DFT results

Formula & Case & Method & Remark & Result \\
\hline
a free-standing (111) film of 10 cation layers cut from polar orthorhombic (Pca21) Hf0.5Zr0.5O2 & polar axis c, Hf and Zr in alternate planes, bare & one-shot HSE06 on r2SCAN+rVV10 orbitals and geometries & not checked against measurements; the k-mesh can miss a band edge & electron affinity from the bulk CBM at the positive polar surface 0.29 eV; depth of the bulk conduction band minimum below the vacuum level of the negative polar face 4.26 eV \\
6-cation-layer unsupported (101) slab of anatase TiO2 (space group I41/amd) & 1 La_Ti and 1 H_i in a bare 2×1 cell of 39 Å², dopants in the first subsurface cation layer & one-shot HSE06 on r2SCAN+rVV10 orbitals and geometries & not checked against measurements; one-shot gaps come out too wide in this compound; the k-mesh can miss a band edge & electron affinity (E_vac − EC), near-dopant face 3.99 eV; electron affinity χ on the far side of the film 4.18 eV; calculated VBM–CBM gap (counting any surface states) 4.12 eV \\
a free-standing (-101) film of 8 cation layers cut from monoclinic (P21/c) HfO2 & with 5 H2O taken up on each face per 35 Å² cell & r2SCAN+rVV10 & not checked against measurements; some molecules are loosely bound and turn easily; sensitive to the arrangement of H; the k-mesh can miss a band edge & E_vac − E_CBM(bulk) averaged over both faces 1.40 eV \\
unsupported 4-cation-layer slab model of the rutile (P42/mnm) GeO2 (110) surface & 1 added O per 36 Å² on each face, bound as peroxide, 2×1 supercell & one-shot HSE06 on r2SCAN+rVV10 orbitals and geometries & not checked against measurements; the k-mesh can miss a band edge & E_vac − E_CBM(bulk) averaged over both faces 5.88 eV \\
free-standing ZrO2 slab (parent phase: polar orthorhombic Pca21, orientation: (111), cation layers: 2) & c as polar axis, both surfaces F-substituted, each with 4 × (2 F for one O) per 46 Å², P+ and P− faces as cut & one-shot HSE06 on r2SCAN+rVV10 orbitals and geometries & not checked against measurements; the film left that phase as it relaxed, and what it became depends on the search; the phase may yet survive in DFT; the k-mesh can miss a band edge & χ (P⁻ surface) 4.67 eV \\